Calculated properties

crystal & symmetry & case & functional & remark & result \\
\hline
alpha-Al2O3 & R-3c & interstitial Ir, charge +3, atom: Ir with 6 O at 1.98 to 2.08 Å and 2 Al at 2.26 to 2.56 Å, part of the defect & PBEsol ΔSCF on r2SCAN geometries & such values missed their lab check, which had only other elements; metastable, as the same atoms form a lower defect; the frozen core may make Ir's shifts too large & core-level Ir 4f binding-energy shift (relative to Ir on Al's site at charge 0) 1.87 eV \\
wurtzite GaN & P63mc & interstitial Ir, charge -1, atom: Ir with 3 N at 2.10 to 2.49 Å and 5 Ga at 2.19 to 2.54 Å, part of the defect & PBEsol ΔSCF on r2SCAN geometries & such values missed their lab check, which had only other elements; the frozen core may make Ir's shifts too large & core-level Ir 4f binding-energy shift (relative to interstitial Ir at charge +1) -2.68 eV \\